crystal, symmetry, method, remark, configurational energy (Pmmn ordering taken as zero) [meV/atom]
AsLa2Se, #123, DFT-HSE06, doubtful: it includes the strain energy of another functional's geometry, 3.737
O4SeTe, #2, B1WC, doubtful: it includes the strain energy of another functional's geometry, -29.58
MnNb4Ru, #38, r2SCAN-L, doubtful: it includes the strain energy of another functional's geometry, 1.511